Ti-Ni compound TiNi5 (space group Cmmm, No. 65), +1.5% biaxial (001) strain at constant perpendicular cell length; r²SCAN; mean nearest-neighbour (NN) spacing 2.498 Å; shortest Ti nearest-neighbour distance 2.526 Å; largest Ti–ligand distance in the first coordination shell 2.551 Å